Calculated properties

formula	space group	case	functional	remark	result
elementary step RuH(PF3)3* → Ru(PF3)3* + H* on the Ru/Si-terminated (110) surface of RuSi in the CsCl structure type	-	-	r2SCAN+rVV10//rev-vdW-DF2	the same calculation in rev-vdW-DF2 missed its lab check	intrinsic activation energy of the surface step, from the adsorbed reactant 1.09 eV
beta-silicon nitride	P6_3/m, #176	Pt_Si center	HSE06	-	nearest-neighbor Pt-N distance (charge state -2) 1.98 angstrom; distance of the Pt atom from the lattice site, charge -2 0.39 angstrom; nearest-neighbor Pt-N distance (charge state -3) 2.00 angstrom; distance of the Pt atom from the lattice site, charge -3 0.53 angstrom; nearest-neighbor Pt-N distance (charge state -4) 2.03 angstrom; distance of the Pt atom from the lattice site, charge -4 0.78 angstrom
low-density a-InGaZnO4 model with ρ = 4.75 g·cm⁻³	-	Ga atom (bonded to 4 O; 3.21 Å from the defect) at interstitial H (charge +1; as a hydroxyl; nearest metals In at 2.5 Å, In at 2.6 Å, In at 2.7 Å, Zn at 2.9 Å and Ga at 3.2 Å)	LAK on r2SCAN geometries	such values missed their lab check; a learned potential made the glass	⁷¹Ga quadrupole coupling C_Q (eQV_zz/h) -12.5 MHz
gas-phase reaction TiH(NEtMe)3 → Ti(NEtMe)2 + HNEtMe	-	-	ωB97M-V//PBE0-D3(BJ)	not checked against measurements; the saddle lies below the separated products; the program warned about an electronic state; the products need a change of spin	enthalpy of activation at 298 K (one step) 197.7 kJ mol⁻¹; one-step activation free energy at 298 K and 1 bar 195 kJ mol⁻¹; one-step activation free energy at 500 K and 1 bar 194 kJ mol⁻¹; one-step activation free energy at 700 K and 1 bar 194 kJ mol⁻¹
the gas-phase dissociative electron attachment e⁻ + GaI3 → GaI2 + I⁻	-	-	r2SCAN-D4//ωB97X-D3(BJ)	not checked against measurements	thermodynamic threshold energy at 0 K -0.27 eV
e + CoF(NH2) → NH2 + CoF+ + 2e (dissociative ionization, gas phase)	-	-	r2SCAN-D4//ωB97X-D3(BJ)	not checked against measurements; an electronic state is unsure	thermodynamic threshold energy at 0 K 12.38 eV
the gas-phase reaction Zr(NMe2)3(NEtMe) → Zr(NMe2)2(NEtMe) + NMe2	-	-	a collision-limit estimate on ωB97M-V//PBE0-D3(BJ)	not checked against measurements	upper bound on log10(k∞/s⁻¹) at 200 °C -20.9; upper bound on log10(k∞/s⁻¹) at 300 °C -13.8; upper bound on log10(k∞/s⁻¹) at 400 °C -8.7
monoclinic hafnium oxide	P2_1/c, #14	In_Hf center	r2SCAN	-	number of unpaired electrons (q = +1) 0.0; number of unpaired electrons (q = 0) 1; number of unpaired electrons (q = -1) 0.0
beta-silicon carbide	-	As_C center, charge +1, no free-carrier scattering, 1e20 defects/cm³	HSE06 (partly with r2SCAN force constants) + T-matrix and Boltzmann transport	the same calculation in r2SCAN missed its lab check on dopants that give free carriers; the defect's scattering is probably a little low	average inverse phonon lifetime due to defects at 2 THz 0.46 ns⁻¹; average inverse phonon lifetime due to defects at 3 THz 3.6 ns⁻¹; average inverse phonon lifetime due to defects at 4 THz 25 ns⁻¹; average inverse phonon lifetime due to defects at 6 THz 300 ns⁻¹; average inverse phonon lifetime due to defects at 8 THz 100 ns⁻¹; average inverse phonon lifetime due to defects at 12 THz 86 ns⁻¹
reaction of aqueous HF with Si(GeH3)2(SiH3)-H (a cluster model of SiGe) that breaks the Si-H bond	-	3 further explicit waters, etchant at 1 mol/L, associative path	PBE0-D3(BJ)/SMD//B3LYP-D4	this method missed its lab check; in ωB97M-V/SMD it lies below a neighboring minimum, so is no barrier from that side	Gibbs activation energy ΔG‡ of TS1 measured from the separate reactants (2 H transfers with formation of the Si-F bond, 25 °C) 79.2 kJ mol⁻¹
Rh (rhodium)	Fm-3m, #225	bound vacancy–fluorine pair, F next to 9 Rh, including the vacancy's formation, F taken from HF with release of H2	r2SCAN	not checked against measurements	solution energy E_sol excluding zero-point energy 3.74 eV; solution energy E_sol including zero-point energy 3.65 eV
WC (tungsten carbide)	P-6m2, #187	isolated [2-1-10] nanowire with a diameter of 1.09 nm, made, 26 atoms per repeat, as W13C13	r2SCAN	this method missed its lab check on elements' work functions; magnetic here, unlike the bulk, perhaps spuriously	WF 4.60 eV
AlH(CH3)2Cl(a) → Al(CH3)2Cl(a) + H(a) on the Al-terminated (110) face of Al3Ti	-	-	rev-vdW-DF2	this method puts whole depositions too far uphill; an adsorbate has partly split	energy change of the surface reaction, each species adsorbed on its own 0.18 eV
C-doped Si3Ge (P-4m2, 1.5×10²¹ cm⁻³, 4.17% of Si sites substituted)	-	ordered alloy, periodic array of neutral dopants, site beside 4 Si, at the undoped r2SCAN lattice, site symmetry -42m, no spin-orbit coupling	TASK on r2SCAN geometries	not checked against measurements; another form is close in energy, and other methods may prefer it	no. of free carriers per dopant (host conduction or valence band) 0.00
SiO2 (nitrided) on SiC (4H polytype, polar planes)	-	interstitial O (charge +1; spin moment 1 μB; 0.8 Å into the 4H-SiC from the interface at the C face (000-1) of 4H-SiC; nearest its centre are O at 0.0 Å, C at 1.4 Å and Si at 1.8 Å) in a stack	PBEsol on HSE06 geometries	atoms' shifts narrowly missed their lab check; one small model of the interface; a lower structure may be missing	defect-induced initial-state C 1s core-level shift for one atom 1.4 Å from the defect center 2.00 eV; initial-state ΔBE(Si 2p) due to the defect (single atom, lower ΔBE of 2 site types 1.8 Å from defect center) 1.23 eV; initial-state ΔBE(Si 2p) due to the defect (single atom, higher ΔBE of 2 site types 1.8 Å from defect center) 1.34 eV; defect-induced initial-state O 1s core-level shift for one atom 2.3 Å from the defect center 1.39 eV; defect-induced initial-state N 1s core-level shift for one atom 2.6 Å from the defect center 0.47 eV; defect-induced initial-state N 1s core-level shift for one atom 2.7 Å from the defect center 0.50 eV
the gas-phase ion-pair formation e⁻ + PtHMe3 → PtHMe2⁺ + CH3⁻ + e⁻	-	-	CCSD(T)//ωB97X-D3(BJ)	not checked against measurements	thermodynamic threshold energy at 0 K 8.67 eV